First-principles data

* a-InGaZnO4, O atom (neighbours Ga at 1.85 Å (which has 4 O), Ga at 1.85 Å (4 O), In at 2.21 Å (5 O); 3.04 Å from the defect) at an O vacancy (charge +1; the missing O was bonded to 1 In and 3 Zn; nearest metals Zn at 1.9 Å, Zn at 2.1 Å, In at 2.1 Å, Zn at 2.5 Å and Ga at 3.3 Å): HSE06 on r2SCAN geometries (remark: not checked against measurements; a learned potential made the glass; it may ionize in a larger cell; this form is never the stable one in HSE06) A_iso(¹⁷O) -43.1 MHz, smallest-magnitude principal value of the ¹⁷O hyperfine tensor -36.1 MHz, principal value of A(¹⁷O) with the second-largest magnitude -36.2 MHz, oxygen-17 principal hyperfine parameter A of largest magnitude -56.9 MHz
* a-Ga2O3, O atom (neighbours Ga at 1.82 Å (which has 4 O), Ga at 1.82 Å (4 O); H at 1.94 Å; 1.94 Å from the defect) with the most spin in its sphere at interstitial H (charge 0; as H on metal; nearest metals Ga at 1.8 Å, Ga at 2.5 Å, Ga at 2.5 Å, Ga at 2.8 Å and Ga at 3.0 Å): HSE06 on r2SCAN geometries (remark: a learned potential made the glass; this form is never the stable one in HSE06) A_iso(¹⁷O) -56.0 MHz, smallest-magnitude principal value of the ¹⁷O hyperfine tensor 5.0 MHz, principal value of A(¹⁷O) with the second-largest magnitude 6.0 MHz, oxygen-17 principal hyperfine parameter A of largest magnitude -177 MHz
* amorphous In-Ga-Zn oxide (In:Ga:Zn = 1:3:2), O atom (neighbours Ga at 1.84 Å (which has 4 O), Ga at 1.87 Å (3 O), Ga at 1.93 Å (5 O); 2.26 Å from the defect) at an O vacancy (charge +1; the missing O was bonded to 1 Ga and 3 Zn; nearest metals Zn at 1.4 Å, Ga at 1.6 Å, Ga at 3.2 Å, Zn at 3.2 Å and Ga at 3.6 Å): LAK on r2SCAN geometries (remark: not checked against measurements; a learned potential made the glass; this form is never the stable one in HSE06) A_iso(¹⁷O) -48.4 MHz, smallest-magnitude principal value of the ¹⁷O hyperfine tensor -36.4 MHz, principal value of A(¹⁷O) with the second-largest magnitude -36.5 MHz, oxygen-17 principal hyperfine parameter A of largest magnitude -72.4 MHz
* amorphous In-Ga oxide (In:Ga = 1:2), O atom (neighbours Ga at 1.94 Å (which has 5 O), In at 2.04 Å (3 O), In at 2.29 Å (7 O); 4.13 Å from the defect) at an O vacancy (charge +1; the missing O was bonded to 1 In and 2 Ga; nearest metals Ga at 1.5 Å, Ga at 2.1 Å, In at 2.2 Å, Ga at 3.4 Å and Ga at 3.4 Å): LAK on r2SCAN geometries (remark: not checked against measurements; a learned potential made the glass; this form is never the stable one in HSE06) A_iso(¹⁷O) -15.0 MHz, smallest-magnitude principal value of the ¹⁷O hyperfine tensor -3.8 MHz, principal value of A(¹⁷O) with the second-largest magnitude -4.7 MHz, oxygen-17 principal hyperfine parameter A of largest magnitude -36.5 MHz
* amorphous oxide with a metal composition of In:Ga:Zn = 2:3:1, O atom (neighbours Ga at 1.92 Å (which has 5 O), In at 2.10 Å (3 O), In at 2.25 Å (5 O); 2.56 Å from the defect) at an O vacancy (charge +1; the missing O was bonded to 3 In; nearest metals In at 1.7 Å, In at 2.2 Å, In at 2.3 Å, Ga at 3.1 Å and Zn at 3.4 Å): r2SCAN (remark: not checked against measurements; a learned potential made the glass; this form is never the stable one in HSE06) A_iso(¹⁷O) -71.0 MHz, smallest-magnitude principal value of the ¹⁷O hyperfine tensor -52.0 MHz, principal value of A(¹⁷O) with the second-largest magnitude -52.0 MHz, oxygen-17 principal hyperfine parameter A of largest magnitude -108 MHz
* amorphous Ga-Zn mixed oxide with a molar Ga-to-Zn ratio of 5:1, O atom (neighbours Ga at 1.84 Å (which has 5 O), Ga at 1.89 Å (3 O), Zn at 1.97 Å (5 O); 3.1 Å from the defect) at an O vacancy holding one H (charge 0; as H on metal; the missing O was bonded to 2 Ga and 1 Zn; nearest metals Ga at 1.9 Å, Ga at 2.0 Å, Zn at 2.3 Å, Ga at 3.2 Å and Ga at 3.3 Å): HSE06 on r2SCAN geometries (remark: not checked against measurements; a learned potential made the glass; it may ionize in a larger cell; this form is never the stable one in HSE06) A_iso(¹⁷O) -66.8 MHz, smallest-magnitude principal value of the ¹⁷O hyperfine tensor -56.6 MHz, principal value of A(¹⁷O) with the second-largest magnitude -57.1 MHz, oxygen-17 principal hyperfine parameter A of largest magnitude -86.6 MHz
* amorphous oxide with a metal composition of In:Ga:Zn = 1:3:6, O atom (neighbours Zn at 2.03 Å (which has 4 O), Zn at 2.03 Å (4 O), In at 2.15 Å (5 O), In at 2.15 Å (4 O); 3.0 Å from the defect) at an O vacancy (charge +1; the missing O was bonded to 3 In and 1 Zn; nearest metals In at 2.3 Å, Zn at 2.5 Å, In at 2.5 Å, In at 2.6 Å and In at 3.0 Å): HSE06 on r2SCAN geometries (remark: not checked against measurements; a learned potential made the glass; it may ionize in a larger cell; this form is never the stable one in HSE06) A_iso(¹⁷O) -155 MHz, smallest-magnitude principal value of the ¹⁷O hyperfine tensor -142 MHz, principal value of A(¹⁷O) with the second-largest magnitude -143 MHz, oxygen-17 principal hyperfine parameter A of largest magnitude -179 MHz
* amorphous In-Ga mixed oxide with a molar In-to-Ga ratio of 2:1, O atom (neighbours Ga at 2.02 Å (which has 5 O), In at 2.07 Å (4 O), In at 2.11 Å (5 O); 2.94 Å from the defect) at an O vacancy (charge +1; the missing O was bonded to 4 In; nearest metals In at 2.1 Å, In at 2.2 Å, In at 2.4 Å, In at 2.5 Å and Ga at 3.4 Å): HSE06 on r2SCAN geometries (remark: not checked against measurements; a learned potential made the glass; it may ionize in a larger cell; this form is never the stable one in HSE06) A_iso(¹⁷O) -62.0 MHz, smallest-magnitude principal value of the ¹⁷O hyperfine tensor -48.9 MHz, principal value of A(¹⁷O) with the second-largest magnitude -49.5 MHz, oxygen-17 principal hyperfine parameter A of largest magnitude -87.4 MHz
* amorphous In-Ga-Zn oxide (In:Ga:Zn = 2:1:3), O atom (neighbours Zn at 2.00 Å (which has 4 O), In at 2.07 Å (5 O), In at 2.18 Å (6 O), In at 2.20 Å (4 O); 2.6 Å from the defect) at an O vacancy (charge +1; the missing O was bonded to 2 In and 2 Zn; nearest metals Zn at 2.0 Å, In at 2.1 Å, In at 2.4 Å, Zn at 2.8 Å and In at 3.4 Å): LAK on r2SCAN geometries (remark: not checked against measurements; a learned potential made the glass; it may ionize in a larger cell; this form is never the stable one in HSE06) A_iso(¹⁷O) -63.0 MHz, smallest-magnitude principal value of the ¹⁷O hyperfine tensor -54.1 MHz, principal value of A(¹⁷O) with the second-largest magnitude -54.3 MHz, oxygen-17 principal hyperfine parameter A of largest magnitude -80.6 MHz
* amorphous In-Zn oxide (In:Zn = 1:1), O atom (neighbours Zn at 1.96 Å (which has 4 O), Zn at 2.09 Å (4 O), In at 2.20 Å (6 O), In at 2.40 Å (6 O); H at 2.23 Å; 2.23 Å from the defect) at interstitial H (charge 0; as H on metal; nearest metals Zn at 1.7 Å, Zn at 1.9 Å, Zn at 2.5 Å, Zn at 3.1 Å and Zn at 3.1 Å): HSE06 on r2SCAN geometries (remark: a learned potential made the glass; the structure isn't a minimum in HSE06; this form is never the stable one in HSE06) A_iso(¹⁷O) -49.9 MHz, smallest-magnitude principal value of the ¹⁷O hyperfine tensor -27.6 MHz, principal value of A(¹⁷O) with the second-largest magnitude -27.8 MHz, oxygen-17 principal hyperfine parameter A of largest magnitude -94.3 MHz
* amorphous Ga-Zn mixed oxide with a molar Ga-to-Zn ratio of 1:1, O atom (neighbours Ga at 1.84 Å (which has 3 O), Zn at 1.90 Å (4 O), Zn at 1.94 Å (4 O); 5.69 Å from the defect) at an O vacancy holding one H (charge 0; as H on metal; the missing O was bonded to 1 Ga and 3 Zn; nearest metals Zn at 1.7 Å, Zn at 2.0 Å, Ga at 2.2 Å, Zn at 2.3 Å and Ga at 3.3 Å): r2SCAN (remark: not checked against measurements; a learned potential made the glass; this form is never the stable one in HSE06) A_iso(¹⁷O) -50.3 MHz, smallest-magnitude principal value of the ¹⁷O hyperfine tensor -39.0 MHz, principal value of A(¹⁷O) with the second-largest magnitude -39.4 MHz, oxygen-17 principal hyperfine parameter A of largest magnitude -72.5 MHz
* amorphous Ga-Zn mixed oxide with a molar Ga-to-Zn ratio of 1:5, O atom (neighbours Zn at 1.96 Å (which has 4 O), Zn at 1.98 Å (4 O), Zn at 1.98 Å (4 O), Zn at 2.13 Å (4 O); 2.45 Å from the defect) with the most spin in its sphere at interstitial H (charge 0; as H on metal; nearest metals Zn at 1.7 Å, Zn at 1.7 Å, Ga at 2.9 Å, Zn at 3.0 Å and Zn at 3.1 Å): LAK on r2SCAN geometries (remark: a learned potential made the glass; the structure isn't a minimum in HSE06; this form is never the stable one in HSE06) A_iso(¹⁷O) -44.0 MHz, smallest-magnitude principal value of the ¹⁷O hyperfine tensor -17.0 MHz, principal value of A(¹⁷O) with the second-largest magnitude -18.0 MHz, oxygen-17 principal hyperfine parameter A of largest magnitude -96.0 MHz
* amorphous oxide with a metal composition of In:Ga:Zn = 3:1:1, O atom (neighbours Ga at 1.97 Å (which has 5 O), Zn at 1.98 Å (4 O), Zn at 2.10 Å (5 O), In at 2.15 Å (4 O); 3.22 Å from the defect) at an O vacancy holding one H (charge 0; as H on metal; the missing O was bonded to 3 In; nearest metals In at 1.9 Å, In at 2.1 Å, In at 2.5 Å, Zn at 2.6 Å and In at 3.6 Å): LAK on r2SCAN geometries (remark: not checked against measurements; a learned potential made the glass; this form is never the stable one in HSE06) A_iso(¹⁷O) -37.4 MHz, smallest-magnitude principal value of the ¹⁷O hyperfine tensor -22.4 MHz, principal value of A(¹⁷O) with the second-largest magnitude -22.6 MHz, oxygen-17 principal hyperfine parameter A of largest magnitude -67.2 MHz
* amorphous oxide with a metal composition of In:Ga:Zn = 2:1:2, O atom (neighbours Ga at 1.84 Å (which has 3 O), In at 2.12 Å (4 O), In at 2.24 Å (6 O); 3.06 Å from the defect) at an O vacancy (charge +1; the missing O was bonded to 2 In, 1 Ga and 1 Zn; nearest metals Ga at 1.8 Å, Zn at 1.9 Å, In at 2.7 Å, In at 2.8 Å and Zn at 3.3 Å): LAK on r2SCAN geometries (remark: not checked against measurements; a learned potential made the glass; this form is never the stable one in HSE06) A_iso(¹⁷O) -40.8 MHz, smallest-magnitude principal value of the ¹⁷O hyperfine tensor -29.7 MHz, principal value of A(¹⁷O) with the second-largest magnitude -30.3 MHz, oxygen-17 principal hyperfine parameter A of largest magnitude -62.4 MHz